Simulation summary

* an O vacancy with 2 La in place of 2 Hf beside it near the interface of amorphous HfO2 on amorphous In2O3, 1.0 Å into the amorphous HfO2 from interface 1: r2SCAN meta-GGA (remark: one site in one model; shallow levels aren't counted) most stable defect charge state with the Fermi energy at the amorphous In2O3 valence-band edge 2 e, defect charge state with the Fermi level at the conduction band edge of amorphous In2O3 0.00 e